Simulation summary

1. amorphous In-Ga-Zn oxide (In:Ga:Zn = 4:2:3), O atom (bonded to 1 In, 1 Ga and 2 Zn; 2.97 Å from the defect) at an O vacancy (charge +2; the missing O was bonded to 3 In; nearest metals In at 2.3 Å, In at 2.4 Å, In at 2.7 Å, Ga at 3.0 Å and Zn at 3.1 Å): r2SCAN (remark: not checked against measurements; a learned potential made the glass; includes a lasting rearrangement of the glass; without the cell's charged background, about 0.2 eV higher per unit of positive charge; with the core hole its sign may differ) initial-state ΔBE(O 1s) vs. the O mean in the defect-free film 0.05 eV, initial-state oxygen 1s core-electron binding energy minus that of the same atom without the defect 0.35 eV
2. gas-phase dissociation PdCl2(PMe3) → PdCl(PMe3) + Cl: r²SCAN-D4//ωB97X-D3(BJ) (remark: not checked against measurements) BDE(0 K) 3.54 eV
3. surface reaction SiH3SiH2SiH2_ads → SiH2SiH2_ads + SiH3_ads on NiSi2(111), Si termination: r²SCAN+rVV10//rev-vdW-DF2 (remark: not checked against measurements) ΔE of reaction with adsorbates at infinite separation -1.06 eV
4. [Sr(H2O)9]²⁺ + C2O4²⁻ = [Sr(C2O4)(H2O)6] + 3 H2O (aqueous), ligand, in any protonation state: oxalate: PBE0-D3(BJ)/SMD//B3LYP-D4 with no outer waters (remark: the same calculation in ωB97M-V/SMD missed its lab check; the method's mean absolute error on like measurements is 8.8 log units) log K for binding at 25 °C 7.9
5. gas-phase reaction of RhH(CO)3 with SiH4 giving the oxidative-addition product RhH2(SiH3)(CO)3: PW6B95-D3(BJ)//ωB97X-D3(BJ) (remark: the same calculation in ωB97M-V missed its lab check on transition metals' reaction enthalpies) Δ_rH(298 K) -40.9 kJ/mol
6. β-Si3N4(0001) with 6.0 NH2 and 6.0 NH per nm², intact adsorbed BH3, coverage 0.67 per nm²: r²SCAN on r²SCAN+rVV10 geometries adsorbate-induced VL shift vs. the surface before adsorption 0.83 eV
7. amorphous indium gallium zinc oxide with an atomic ratio of In:Ga:Zn = 1:3:2, In atom (bonded to 5 O; 2.78 Å from the defect) at interstitial H (charge -1; as a hydroxyl; nearest metals Zn at 2.2 Å, Ga at 2.5 Å, Ga at 2.7 Å, In at 2.8 Å and Ga at 3.0 Å): r2SCAN (remark: such values missed their lab check, which had only other elements; a learned potential made the glass; it may ionize in a larger cell; metals trap two of the electrons, and in HSE06 such forms are almost never as stable as charge +1; includes a lasting rearrangement of the glass) ¹¹⁵In nuclear quadrupole coupling constant (C_Q) 196 MHz, EFG asymmetry parameter η 0.53
8. tantalum nitride in P-6m2, vacancy-mediated copper diffusion, replacing nitrogen, with a nitrogen-site vacancy as its partner: PBEsol on r²SCAN geometries (remark: the same calculation in r2SCAN missed its lab check; may not be converged with the cell's size) E_a for diffusion at constant c_v 2.16 eV
9. Mo(110), with half a layer of O in threefold hollows (2×1), N atom (bonded to 2 C and Zr, and to Mo of the surface) of intact adsorbed Zr(NMe2)4, coverage 0.89 per nm²: r²SCAN on r²SCAN+rVV10 geometries (remark: partly dissociated, with a bond stretched by over 18%) Bader atomic charge q(N) in the electronic ground state -1.25 e, Bader charge of N with the core hole (hole charge included) -1.20 e, adsorbate's uptake of Bader electrons in response to core ionisation (overstates the charge transfer) 0.49
10. the gas-phase addition MoOCl3 + HCl → Mo(OH)Cl4: ωB97X-D3(BJ) ΔS‡ (298 K, 1 bar, doublet path, vs. separated reactants) -156.5 J/(mol K), ΔZPVE from the separated reactants to the doublet TS -0.1 kJ/mol
11. ordered Hf0.5Zr0.5O2 in Pc, oxygen vacancy defect, polar orthorhombic phase, Hf and Zr in alternate (001) planes, charge +1, spin 1/2, on the O site with 1 Hf and 2 Zr at a mean 2.11 Å, about C1 symmetry, nucleus: Hf with 7 O at 2.04 to 2.27 Å, 6.48 Å from the atom with the most spin: PBEsol on HSE06 geometries (remark: the isotropic part lacks core polarization) ¹⁷⁷Hf Fermi contact hyperfine interaction 17.6 MHz, ¹⁷⁷Hf anisotropic hyperfine parameter b (A∥ = a + 2b) 0.51 MHz
12. reaction SnCl2(C2H4)(g) + e⁻ → SnCl(C2H4)(g) + Cl⁻(g): r²SCAN-D4//ωB97X-D3(BJ) (remark: not checked against measurements) thermochemical threshold at 0 K 0.06 eV
13. amorphous InGaZnO4 (cooled at 3 K/ps), O atom (neighbours Zn at 1.95 Å (which has 4 O), In at 2.07 Å (5 O), In at 2.08 Å (4 O); 2.57 Å from the defect) at an O vacancy holding two H (charge 0; as two H on metals; the missing O was bonded to 2 In, 1 Ga and 1 Zn; nearest metals Ga at 1.7 Å, Zn at 2.0 Å, In at 2.2 Å, In at 2.6 Å and Zn at 3.3 Å): r²SCAN ΔSCF (remark: not checked against measurements; a learned potential made the glass) O 1s core-level binding energy shift relative to the O average in the defect-free film 0.08 eV
14. cyclo[C(C(CH2)(CH3))CHCHC(CH3)CHCH]* → cyclo[C(C(CH)(CH3))CHCHC(CH3)CHCH]* + H* on Ru(10-11): optB88-vdW//rev-vdW-DF2 (remark: not checked against measurements) ΔE of reaction with adsorbates at infinite separation -0.15 eV
15. Cu⁻ production from gas-phase CuO by electron attachment with O atom loss: r²SCAN-D4//ωB97X-D3(BJ) (remark: not checked against measurements) thermochemical threshold at 0 K 1.92 eV
16. decomposition of adsorbed Ti(HI)(NH) to adsorbed Ti(NH) and adsorbed HI on N/Ti-terminated TiN(100): harmonic transition-state theory on RPBE//rev-vdW-DF2 log10 of the rate constant of the forward reaction in s⁻¹ at 200 °C 7.1, log10 of the rate constant of the forward reaction in s⁻¹ at 300 °C 8.3, log10 of the rate constant of the forward reaction in s⁻¹ at 400 °C 9.0, log10 of the reverse reaction rate per site in s⁻¹ at unit coverages and 300 °C 13.0
17. Si-terminated bare CoSi2(111) surface (outermost trilayer Si-Co-Si), surface Co atom (bonded to 7 Si, and to W of the adsorbate; 0.2 Å below the adsorbate-free surface's top heavy atom) beside reacted WF6 (split into F5W (on Co and Si) and F (on Si)), adsorbate coverage of 0.91 per nm²: RPBE ΔSCF on r²SCAN+rVV10 geometries (remark: its lab check passed, but had no case like this; other products may be lower) Co 2p3/2 CLS relative to the substrate component 0.69 eV
18. interstitial Ru in amorphous La2Si2O7, charge state +2, E_F at midgap, averaged over the lowest-energy site of each cell: r2SCAN (remark: not checked against measurements; a learned potential made the glass) insertion energy relative to bulk Ru 2.75 eV, solution energy relative to an isolated Ru atom -3.52 eV
19. palladium hydride in Fm-3m, r2SCAN-optimized geometry: HSE06 + Boltzmann transport with a constant mean free path (remark: the same calculation in r2SCAN missed its lab check; the lattice has imaginary phonons at 295 K in one or more functionals) single-band carrier concentration at 295 K from the absolute value of the mean R_H 24.7 ×10²² cm⁻³, μ_H(295 K) per nm of mean free path 0.281 cm2/V·s
20. transfer of one hydrogen atom from adsorbed CH3C(CH3)CH3 to the Mo/N-terminated β-Mo2N(001) surface to leave adsorbed CH3C(CH2)CH3: harmonic transition-state theory on optB88-vdW//rev-vdW-DF2 (remark: the same calculation in rev-vdW-DF2 missed its lab check on barriers) log10 of the rate constant of the forward reaction in s⁻¹ at 200 °C 9.4, log10 of the rate constant of the forward reaction in s⁻¹ at 300 °C 10.1, log10 of the rate constant of the forward reaction in s⁻¹ at 400 °C 10.6, log10 of the reverse reaction rate per site in s⁻¹ at unit coverages and 300 °C 6.2
21. alpha-cristobalite SiO2 (101) surface, single silanol coverage 4.9 /nm², reaction O-SiMe2(NMe2)* + H → O-SiMe2(NMeCH2)* + H2 (hydrogen abstraction by a radical; following O-H* + SiMe2(NMe2)2 → O-SiMe2(NMe2)* + HNMe2; the grafted Si is bonded to one O of the surface), slab model with a 1.63 nm² lateral cell: r²SCAN+rVV10 (remark: not checked against measurements) barrier height referenced to the adsorbed state 0.06 eV, transition state energy with respect to the isolated reactants 0.01 eV, reverse barrier from the adsorbed products 0.50 eV, energetic span of the reaction path, desorption included (largest rise from any state to a later one) 0.06 eV
22. CH3C(CH3)N* dissociation to CH3C(CH2)N* + H* at the (111) surface of nickel: optB88-vdW//rev-vdW-DF2 (remark: the same calculation in rev-vdW-DF2 missed its lab check) barrier height from the adsorbed reactant to the transition state 0.93 eV
23. α-alumina, substitutional boron on the aluminum site: HSE06 nearest-neighbour distance d_NN of B (neighbour: O), charge +3 1.44 Å, B off-site displacement, q = +3 0.74 Å, nearest-neighbour distance d_NN of B (neighbour: O), charge +2 1.46 Å, B off-site displacement, q = +2 0.60 Å, nearest-neighbour distance d_NN of B (neighbour: O), charge +1 1.41 Å, B off-site displacement, q = +1 0.81 Å
24. initially bare bixbyite In2O3(111) surface at hydrogen coverage of 6.8 atoms nm⁻², removal of one surface atom as H2O(g), periodic surface cell, 1.78 nm² in area: r²SCAN+rVV10 (remark: not checked against measurements; a rebuilt layer, which a real surface needn't reach; an upper bound; electrons probably enter the slab's conduction band, so it's sensitive to the cell and method) E_removal (easiest site found, any ligands from the surface) 1.37 eV
25. the reaction W((CH3)3CN)2(N(CH3)2)2(g) + 2 SiHCl3(g) + 3 H2(g) → WSi2(s) + 2 CH3C(CH2)CH3(g) + 2 CH3NCH2(g) + 6 HCl(g) + 2 NH3(g): rev-vdW-DF2 (remark: this method missed its lab check, putting depositions too far uphill) reaction energy from total electronic energies 6.18 eV, ΔG_rxn (200 °C, each gas at 1 bar) 1.55 eV, ΔG_rxn (300 °C, each gas at 1 bar) 0.63 eV, ΔG_rxn (400 °C, each gas at 1 bar) -0.29 eV
26. gaseous MeCp, name: methylcyclopentadienyl radical: ωB97M-V//ωB97X-D3(BJ) (remark: spin-contaminated) contribution of carbon 2p atomic orbitals to the molecular orbital that loses an electron on vertical ionization 96 %, r_rms of the orbital vacated on vertical ionisation 1.7 Å
27. Ga-Zn-O in the amorphous phase (Ga:Zn at. ratio 1:2), O atom (bonded to 4 Zn; 3.61 Å from the defect) at interstitial H (charge -1; as H on metal; nearest metals Ga at 1.5 Å, Zn at 2.2 Å, Zn at 2.3 Å, Zn at 2.9 Å and Zn at 3.4 Å): r2SCAN (remark: not checked against measurements; a learned potential made the glass; usually not the lowest form at this charge; without the cell's charged background, about 0.2 eV higher per unit of positive charge; with the core hole its sign may differ) initial-state ΔBE(O 1s) vs. the O mean in the defect-free film 0.45 eV, initial-state oxygen 1s core-electron binding energy minus that of the same atom without the defect 0.46 eV
28. dissociation of adsorbed IrF6 into adsorbed IrF5 and F on F-precovered Ir(111) (9.7 F atoms per nm²), slab area 1.03 × 10⁻¹⁴ cm² per cell: RPBE//rev-vdW-DF2 barrier height from the adsorbed reactant to the transition state 0.72 eV, E_TS − E(gas-phase reactant) 0.11 eV, change in apparent activation energy relative to the clean surface, both measured from the gas phase 0.84 eV
29. the CsCl-type RuAl(110) / about 10 Å of melt-quenched Ta3SiN2 / CsCl-type RuAl(110) junction, the lowest in energy of 3 small samples, listed from the bottom up, close-packed rows parallel: r²SCAN + Landauer transport (remark: this method missed its lab check on sharp joins of pure metals; a learned potential made the glass; it has moments that may be an artifact) resistance-area product 4.16 fΩ m², ⟨R⟩, average electron reflection probability 85.0 %, Landauer conductance per unit area 0.2041 ×10¹⁵ S/m²
30. gas-phase reaction SiCl3CH3 → SiCl2CH2 + HCl: transition-state theory on CCSD(T)//PBE0-D3(BJ) with Lindemann falloff (remark: the same calculation in ωB97M-V missed its lab check on main-group rates) log₁₀ of the unimolecular rate constant k_uni (s⁻¹) at 300 °C in 100 Pa of N2 -17.9
31. monoclinic HfO2 in P21/c, Al on Hf's site next to Sn on Hf's site, charge -1, atom: Al with 6 O at 1.85 to 2.10 Å, part of the defect: r²SCAN ΔSCF (remark: such values missed their lab check, which had only other elements) Al 2p BE shift referenced to the aluminum-on-hafnium defect with charge -1 -0.05 eV, initial-state term of ΔE_B(Al 2p) (reference: Al on the Hf site, defect charge -1) -0.05 eV, Al 2p XPS shift due to final-state effects (referenced to aluminum substituting for hafnium in the -1 charge state) 0.00 eV
32. Si(001)-(2×1):H surface, apart from the reacting sites, reaction SnH4(g) → SnH3* + H* (dissociative adsorption) at the two atoms of one dimer (bare Ge and bare Ge), slab model with a 2.36 nm² lateral cell: ωB97M-V//r²SCAN+rVV10 (remark: not checked against measurements) binding energy before reaction (negative if bound) -0.54 eV, reaction energy from separated reactants to product -2.31 eV